Al2Ga2AsSb3 (space group R3m), under uniaxial strain of -2.25% in the [0001] direction, other dimensions fixed | mBJ | electron effective mass: 0.22 m_e
GeSn2ZnO4 (space group P4/nmm) | DFT (LDA) | electron effective mass: 0.43 m_e
LuCsS2O8 (space group C2/m), biaxial ε∥ = +1%, (100) plane | PBE+D3(BJ) | electron effective mass: 0.60 m_e
HfWO5 (space group I4mm) | DFT-PBEsol | electron effective mass: 0.43 m_e
In3AlO6 (space group Cm) | DFT-PBE | electron effective mass: 0.20 m_e
Sc3BiO6 (space group R3) | DFT-PBEsol | electron effective mass: 1.33 m_e
Zr3TiO8 (space group I4/mmm) | DFT-PBE (remark: doubtful) | electron effective mass: 1.70 m_e
Rb2HgF4 (space group I4/mmm), at 2 GPa | GLLB-SC | electron effective mass: 0.73 m_e
Hg4GaVO8 (space group F222) | vdW-DF-C09 (remark: doubtful: the differences between the cells may be largely numerical noise or rounding) | electron effective mass: 0.40 m_e
GeSi2N4 (space group P21/m) | DFT-PBEsol | electron effective mass: 0.43 m_e
MgZn2O3 (space group Imm2), at 5 GPa | DFT-PBE | electron effective mass: 0.24 m_e
Sn2ZnMgO6 (space group R3), biaxially strained by +1.5% in the (0001) plane, cell otherwise fixed | DFT-PBEsol | electron effective mass: 0.22 m_e
ZrTiS4 (space group P3m1), [11-20] axis strained uniaxially by +1.5% | PBE+D3(BJ) (remark: doubtful: the gap is so narrow that the bands may be inverted) | electron effective mass: 1.00 m_e
ZrSi5N8 (space group I-4) | GFN1-xTB (tight binding) | electron effective mass: 4.13 m_e
Ga3InSe3S (space group P3m1), at 1.5 GPa | DFT (LDA) | electron effective mass: 0.09 m_e
NbNaO2S (space group P4/mmm), at 20 GPa | optB88-vdW (remark: doubtful) | electron effective mass: 0.22 m_e
NbTaS5 (space group P2/m) | DFT-PBEsol | electron effective mass: 0.41 m_e
cubic perovskite SnCsBr3, biaxial ε∥ = -0.5%, (110) plane | DFT-r2SCAN (remark: doubtful: the result may have an error that comes from the set-up or the analysis) | electron effective mass: 0.13 m_e
AlIn2GaO6 (space group R3) | DFT-PBE | electron effective mass: 0.21 m_e
Ag2ClI (space group R-3m) | DFT-PBEsol | electron effective mass: 0.18 m_e
WS2 (space group P63/mmc), +2.4% uniaxial strain along [11-20], other dimensions held | GFN1-xTB (tight binding) | electron effective mass: 0.56 m_e
GaCsSeTe (space group Fmmm) | DFT-PBEsol | electron effective mass: 0.38 m_e
AlGa4InN6 (space group P3m1) | DFT-PBE | electron effective mass: 0.15 m_e
Mo2STe3 (space group Imm2), biaxial ε∥ = -0.5%, (010) plane | r2SCAN+rVV10 | electron effective mass: 0.63 m_e
SnSi4Ge5 (space group I-4) | GLLB-SC (remark: doubtful) | electron effective mass: 0.27 m_e
AuCu5Br6 (space group P3m1) | GFN1-xTB (tight binding) | electron effective mass: 0.69 m_e
SnHfS4 (space group Cm) | AM05 (remark: doubtful: the gap is so narrow that the bands may be inverted) | electron effective mass: 0.47 m_e
Zr3HfO8 (space group P-4m2), [110], [001] shear strain component = +1.8% | DFT-PBEsol | electron effective mass: 0.82 m_e
AlPO4 (space group I-4) | AM05 | electron effective mass: 1.28 m_e
Bi3AlO6 (space group R3) | LDA (VWN) | electron effective mass: 1.26 m_e
InTe (space group P-6m2), biaxial ε∥ = -0.75%, (0001) plane | DFT-r2SCAN | electron effective mass: 0.34 m_e [lab value: unstrained InTe (tetragonal, I4/mcm): electron mass 0.09 m_e]
LiC (space group Immm), biaxially strained by +3% in the (010) plane, cell otherwise fixed | PBEsol+D3(BJ) | electron effective mass: 0.57 m_e